Simulation summary

compound & symmetry & functional & result \\
\hline
CaRh$_{3}$O$_{6}$ & P2$_{1}$/m & r2SCAN shifted to the HSE06 gap & refractive index at 589 nm (along a) 2.98; refractive index at 589 nm (perpendicular to the ab plane) 3.05; refractive index at 589 nm (along b) 3.50 \\
F5 Fe1 Ga1 & C2/m & r2SCAN+U shifted to the HSE06 gap & refractive index at 589 nm (at 3° from b) 1.49; refractive index at 589 nm (at 22° from c) 1.49; refractive index at 589 nm (at 60° from a) 1.50 \\
Rb$_{6}$O$_{2}$Se & P31m & r2SCAN+rVV10 shifted to the HSE06 gap & refractive index at 589 nm (across c) 1.92; refractive index at 589 nm (along c) 1.97 \\
C$_{11}$H$_{11}$CuNO$_{7}$ & P-1 & r2SCAN+rVV10 shifted to the HSE06 gap & refractive index at 589 nm (nearly perpendicular to the bc plane) 1.56; refractive index at 589 nm (at 46° from b) 1.87; refractive index at 589 nm (at 29° from c) 2.08 \\
delafossite YCuO2 & R-3m & r2SCAN shifted to the HSE06 gap & refractive index at 589 nm (across c) 2.19; refractive index at 589 nm (along c) 2.01 \\
Sr$_{2}$CuCl$_{6}$ & P2$_{1}$/c & r2SCAN+rVV10 shifted to the HSE06 gap & refractive index at 589 nm (along b) 1.79; refractive index at 589 nm (at 21° from a) 1.83; refractive index at 589 nm (at 13° from c) 1.90 \\
MnP$_{2}$O$_{7}$ & P6$_{3}$/m & r2SCAN+U shifted to the HSE06 gap & refractive index at 589 nm (across c) 1.96; refractive index at 589 nm (along c) 1.88 \\
SrBe$_{3}$O$_{4}$ & P-62c & r2SCAN shifted to the HSE06 gap & refractive index at 589 nm (across c) 1.70; refractive index at 589 nm (along c) 1.72 \\